| crystal | space group | case | theory | result |
|---|---|---|---|---|
| (110)-oriented TiVRhGa surface | F-43m | t_film = 10.8 Å | LDA | magnetic moment per atom 0.62 μB per atom |
| WSnS4 | C2/m | - | SCAN+rVV10 | electronic density of states near the Fermi level (within about 0.4 eV) 0.325 states/eV per atom |
| Ta4Nb | I4/m | (001) surface, 8.2 Å film | PET-OMat-S (machine-learned potential) | surface energy 2.42 J/m2 |
| SiTe2 | C2/c | In substituting for Si, 1 in 12 | r2SCAN+D3(BJ) | lattice parameter a 11.46 angstrom; b 6.801 angstrom; c lattice constant 6.501 angstrom; average nearest-neighbor distance at the 4-coordinate dopant site 2.786 angstrom; relative variation of the volume per atom 0.135 % |